DFT results

fluorinated anatase TiO2(001) with 4.7 terminal F per nm², after adsorption of 1.6 HF per nm², reaction HF(g) → HF(surface, split or whole), 1.28 nm² supercell by rev-vdW-DF2//r2SCAN+rVV10 (remark: not checked against measurements; a rebuilt layer, which a real surface needn't reach) → mean reaction energy (from zero up to this coverage) -1.11 eV, mean reaction energy (from 0.8 per nm² up to this coverage) -1.33 eV
initially clean Si(100)-p(2×2) with buckled dimers after adsorption of 10.2 N atoms per nm², reaction NH3(g) → N(surface) + 3/2 H2(g), 1.18 nm² supercell by RPBE//r2SCAN+rVV10 (remark: r2SCAN+rVV10 missed its lab check on metals; a rebuilt layer, which a real surface needn't reach) → mean reaction energy (from zero up to this coverage) -0.16 eV
Pd(111) slab, initially bare, with Br surface coverage of 11.4 atoms per square nanometre, reaction 1/2 Br2(g) → Br(surface), 0.79 nm² supercell by r2SCAN+rVV10 (remark: this method missed its lab check; a rebuilt layer, which a real surface needn't reach; its electronic state is in doubt; r2SCAN+rVV10's magnetism here may be an artefact) → mean reaction energy (from zero up to this coverage) -1.34 eV, mean reaction energy (from 7.6 per nm² up to this coverage) -0.84 eV
F-adsorbed ZrN(100) (θ = 19.1 F/nm², initially adsorbate-free surface), reaction 1/2 F2(g) → F(surface), 0.84 nm² supercell by r2SCAN+rVV10 (remark: not checked against measurements; a rebuilt layer, which a real surface needn't reach; the slab may be too thin) → mean reaction energy (from zero up to this coverage) -4.58 eV, mean reaction energy (from 14.3 per nm² up to this coverage) -4.04 eV
initially bare monoclinic WO3 (001) surface after exchanging 5.5 O nm⁻² for 2 F apiece, reaction O(surface) + F2(g) → 2 F(surface) + 1/2 O2(g), 1.08 nm² supercell by r2SCAN+rVV10 (remark: not checked against measurements; a rebuilt layer, which a real surface needn't reach) → mean reaction energy (from zero up to this coverage) -3.92 eV
initially bare GaN(10-10) after substitution of 3.0 N per nm², each by 3 F, reaction N(surface) + 3/2 F2(g) → 3 F(surface) + 1/2 N2(g), 0.99 nm² supercell by RPBE//r2SCAN+rVV10 (remark: not checked against measurements) → mean reaction energy (from zero up to this coverage) -10.27 eV
restructured clean β-Si3N4(0001) after a surface chlorine uptake of 4.0 atoms nm⁻², reaction 1/2 Cl2(g) → Cl(surface), 1.50 nm² supercell by RPBE//r2SCAN+rVV10 (remark: not checked against measurements; a rebuilt layer, which a real surface needn't reach; its edge-sharing tetrahedra may be unusually reactive) → mean reaction energy (from zero up to this coverage) -1.92 eV, mean reaction energy (from 2.7 per nm² up to this coverage) -2.37 eV
initially bare 4H-SiC(11-20), after adsorbing 22.4 O per nm², reaction H2O(g) → O(surface) + H2(g), 1.07 nm² cell by HSE06//r2SCAN+rVV10 (remark: r2SCAN+rVV10 missed its lab check on metals; a lower structure may exist; a rebuilt layer, which a real surface needn't reach) → mean reaction energy (from zero up to this coverage) -0.85 eV
Si0.5Ge0.5(100)-(2×1), one H per dimer atom, with 3.3 HCl nm⁻² adsorbed, reaction HCl(g) → HCl(surface, split or whole), 1.23 nm² supercell by HSE06//r2SCAN+rVV10 (remark: r2SCAN+rVV10 missed its lab check on metals; a rebuilt layer, which a real surface needn't reach; one random arrangement of the alloy) → mean reaction energy (from zero up to this coverage) -0.66 eV, mean reaction energy (from 2.4 per nm² up to this coverage) -0.40 eV
(111) surface of CoSi2, terminated by a Si-Co-Si trilayer and initially bare, after adsorbing 12.8 N per square nanometre, reaction N(g) → N(surface), 1.10 nm² supercell by RPBE//r2SCAN+rVV10 (remark: not checked against measurements; a rebuilt layer, which a real surface needn't reach) → mean reaction energy (from zero up to this coverage) -5.84 eV
rearranged bare-surface C54-TiSi2(001) with 11.5 O atoms per nm² adsorbed, reaction H2O(g) → O(surface) + H2(g), 1.57 nm² supercell by r2SCAN+rVV10 (remark: not checked against measurements; a rebuilt layer, which a real surface needn't reach; r2SCAN+rVV10's magnetism here may be an artefact) → mean reaction energy (from zero up to this coverage) -1.73 eV
Ge(111), with one H on each top Ge atom, after adsorbing 3.2 H per nm², reaction H(g) → H(surface), 1.25 nm² cell by rev-vdW-DF2//r2SCAN+rVV10 (remark: r2SCAN+rVV10 missed its lab check on metals; a rebuilt layer, which a real surface needn't reach) → mean reaction energy (from zero up to this coverage) -2.13 eV